DFT results

amorphous SiO2 surface with an OH density of 4.1 nm⁻², reaction [CHO2]* + HfCl4 → Cl* + [CHO2]HfCl3 at a full inhibitor layer of HCOOH (bound by HCOOH + OH* → CHO2* + H2O; 4.1 per nm²), less one molecule per cell,, 1.45 nm² surface unit cell; r2SCAN+rVV10 (remark: an unconfirmed saddle; one patch of a glass that a learned potential made; the slab has a lower form); reacting Hf-O distance at the transition state: 2.43 Å; reacting Cl-Si distance at the transition state: 2.54 Å; reacting Hf-Cl distance at the transition state: 2.53 Å; reacting O-Si distance at the transition state: 1.76 Å
amorphous HfO2 surface with an OH density of 6.7 nm⁻², reaction [C11H19O2]* + HfCl4 → Cl* + [C11H19O2]HfCl3* at a full inhibitor layer of 2,2,6,6-tetramethyl-3,5-heptanedione (enol) (bound by Hthd + OH* → C11H19O2* + H2O; 1.7 per nm²), 1.19 nm² surface unit cell; r2SCAN+rVV10 (remark: an unconfirmed saddle; one patch of a glass that a learned potential made); reacting Hf-O distance at the transition state (shorter of two): 2.36 Å; reacting Hf-O distance at the transition state (longer of two): 2.43 Å; reacting Cl-Hf distance at the transition state (shorter of two): 2.43 Å; reacting Cl-Hf distance at the transition state (longer of two): 3.63 Å
a-Si3N4 with 4.3 NH2/nm² and 4.3 NH/nm², reaction [CH3O3S]* + Hf(NMe2)4 → NMe2* + [CH3O3S]Hf(NMe2)3 (Hf(NMe2)4 = tetrakis(dimethylamido)hafnium) at a full inhibitor layer of methanesulfonic acid (bound by MeSO3H + NH2* → CH3SO3* + NH3; 3.4 per nm²), less one molecule per cell,, 1.16 nm² surface unit cell; r2SCAN+rVV10 (remark: an unconfirmed saddle; one patch of a glass that a learned potential made; the slab has a lower form); reacting Hf-O distance at the transition state: 3.83 Å; reacting N-Si distance at the transition state: 1.90 Å; reacting Hf-N distance at the transition state: 2.69 Å; reacting O-Si distance at the transition state: 2.21 Å
bare Ru(0001), reaction [C4H7O]* + Hf(NEtMe)4 → NEtMe* + [C4H7O]Hf(NEtMe)3* (Hf(NEtMe)4 = tetrakis(ethylmethylamido)hafnium) at a full inhibitor layer of butanal (bound by butanal → C4H7O* + ½ H2; 3.8 per nm²), less one molecule per cell,, 1.57 nm² cell; r2SCAN+rVV10; reacting Hf-O distance at the transition state: 2.10 Å; reacting Hf-N distance at the transition state: 3.46 Å; reacting N-Ru distance at the transition state: 2.04 Å
amorphous TiO2 surface with an OH density of 4.1 nm⁻², reaction [C2H3O2]* + Hf(NMe2)4 → NMe2* + [C2H3O2]Hf(NMe2)3* (Hf(NMe2)4 = tetrakis(dimethylamido)hafnium) at a full inhibitor layer of acetic acid (bound by AcOH + OH* → C2H3O2* + H2O; 4.1 per nm²), 1.46 nm² surface unit cell; r2SCAN+rVV10 (remark: an unconfirmed saddle; one patch of a glass that a learned potential made); reacting Hf-O distance at the transition state: 2.92 Å; reacting N-Ti distance at the transition state: 2.92 Å; reacting Hf-N distance at the transition state: 2.11 Å; reacting O-Ti distance at the transition state: 2.17 Å
clean Cu(111), reaction [C5H7O2]* + HfCp(NMe2)3 → NMe2* + [C5H7O2]Hf(C5H5)(NMe2)2* (HfCp(NMe2)3 = (cyclopentadienyl)tris(dimethylamido)hafnium) at a full inhibitor layer of acetylacetone (enol) (bound by Hacac → C5H7O2* + ½ H2; 2.7 per nm²), less one molecule per cell,, 1.48 nm² surface unit cell; r2SCAN+rVV10 (remark: an unconfirmed saddle); reacting Hf-O distance at the transition state: 2.03 Å; reacting Hf-N distance at the transition state: 3.42 Å; reacting N-Cu distance at the transition state: 1.96 Å
clean W(110), reaction [CH2O]* + HfCp2Me2 → Me* + [CH2O]Hf(C5H5)2Me* (HfCp2Me2 = bis(cyclopentadienyl)dimethylhafnium) at a full inhibitor layer of trimethoxy(propyl)silane (bound by Si(nPr)(OMe)3 → SiC5H13O2* + CH2O* + ½ H2; 2.0 per nm²), 1.48 nm² surface unit cell; r2SCAN+rVV10 (remark: an unconfirmed saddle); reacting Hf-O distance at the transition state: 2.77 Å; reacting Hf-C distance at the transition state: 2.62 Å; reacting C-W distance at the transition state: 2.38 Å
Cu native-oxide surrogate, Cu2O(100) with 5.6 bridging OH per square nanometer, reaction HfCl4 → HfCl3* + Cl* at a full inhibitor layer of ethanol (bound by EtOH + OH* → C2H5O* + H2O; 5.6 per nm²), less one molecule per cell,, 1.43 nm² surface unit cell; r2SCAN+rVV10; reacting Hf-O distance at the transition state: 2.11 Å; reacting Cl-Cu distance at the transition state: 2.58 Å; reacting Hf-Cl distance at the transition state: 2.47 Å; reacting O-Cu distance at the transition state: 2.28 Å
bare C54-phase TiSi2(001), reaction [C2H3O2]* + Hf(NMe2)4 → NMe2* + [C2H3O2]Hf(NMe2)3* (Hf(NMe2)4 = tetrakis(dimethylamido)hafnium) at a full inhibitor layer of acetic acid (bound by AcOH → C2H3O2* + H*; 3.2 per nm²), less one molecule per cell,, 1.57 nm² surface unit cell; r2SCAN+rVV10 (remark: an unconfirmed saddle; the slab has a lower form); reacting Hf-O distance at the transition state: 2.47 Å; reacting Hf-N distance at the transition state: 2.16 Å; reacting N-Si distance at the transition state: 2.79 Å
clean Co(0001), reaction [C2H5O]* + Hf(NMe2)4 → NMe2* + [C2H5O]Hf(NMe2)3 (Hf(NMe2)4 = tetrakis(dimethylamido)hafnium) at a full inhibitor layer of ethanol (bound by EtOH → C2H5O* + ½ H2; 5.4 per nm²), less one molecule per cell,, 1.47 nm² surface unit cell; r2SCAN+rVV10 (remark: an unconfirmed saddle; the reference layer relaxed to a lower form); reacting Hf-O distance at the transition state: 3.28 Å; reacting Hf-N distance at the transition state: 2.17 Å; reacting N-Co distance at the transition state: 2.49 Å; reacting O-Co distance at the transition state: 3.02 Å